First-principles data

RPBE at r2SCAN's lattice run on alpha-quartz silica, N–Cu complex (N_O–Cu_i), C1 geometry, q = +2 finished: mean distance from N to 2 Si neighbours (for the defect's N) = 1.760 Å
LAK with a full core hole on r2SCAN geometries run on InGaZnO4 (amorphous), O atom (neighbours In at 2.10 Å (which has 5 O), In at 2.12 Å (5 O), In at 2.13 Å (5 O); 2.85 Å from the defect) at an O vacancy (charge +2; the missing O was bonded to 1 In, 1 Ga and 1 Zn; nearest metals Zn at 2.3 Å, In at 2.6 Å, Ga at 2.7 Å, Zn at 3.2 Å and In at 3.4 Å), broadening of 1 eV, energy axis shifted so the ZnO peak matches experiment (remark: not checked against measurements; a learned potential made the glass) finished: peak cross-section of the O K-edge absorption (1st of 3 peaks) = 1.24 Mb, peak cross-section of the O K-edge absorption (2nd of 3 peaks) = 0.48 Mb, peak cross-section of the O K-edge absorption (3rd of 3 peaks) = 0.51 Mb